a freestanding ZrO2 membrane with (110) faces and 10 cation layers, derived from the monoclinic P21/c polymorph (bare) was studied in r²SCAN+rVV10 (remark: not checked against measurements), where its cation interlayer distance d_1,2, counted from the surface and averaged over the two sides of the slab equals 1.272 Å, its cation interlayer distance d_2,3, counted from the surface and averaged over the two sides of the slab equals 2.273 Å, its cation interlayer distance d_3,4, counted from the surface and averaged over the two sides of the slab equals 1.449 Å, its cation interlayer distance d_4,5, counted from the surface and averaged over the two sides of the slab equals 2.162 Å and its cation interlayer distance d_5,6, counted from the surface and averaged over the two sides of the slab equals 1.489 Å.

a free-standing (111) slab of polar orthorhombic (Pca21) HfO2 with 5 cation layers (polar axis c, at -3% biaxial strain, with 1 × (OH⁻ added on the positive face and H⁺ added on the negative face) per 42 Å² cell) was studied in r²SCAN+rVV10 (remark: not checked against measurements), where its cation interlayer distance d_1,2, counted from the positive polar face equals 3.016 Å, its cation interlayer distance d_2,3, counted from the positive polar face equals 3.005 Å, its cation interlayer distance d_3,4, counted from the positive polar face equals 3.018 Å and its cation interlayer distance d_4,5, counted from the positive polar face equals 3.007 Å.

Within r²SCAN+rVV10, a free-standing (110) film of 6 cation layers cut from tetragonal (P42/nmc) Hf0.5Zr0.5O2 (indexed on a 3.6 × 3.6 × 5.2 Å cell, Hf and Zr in alternate planes, with 2 H2O taken up on each face per 26 Å² cell) (remark: not checked against measurements; it may have no barrier to the lower form; only metastable) is found to have a cation interlayer distance d_1,2, counted from the surface and averaged over the two sides of the slab of 2.531 Å, a cation interlayer distance d_2,3, counted from the surface and averaged over the two sides of the slab of 2.524 Å and a cation interlayer distance d_3,4, counted from the surface and averaged over the two sides of the slab of 2.534 Å.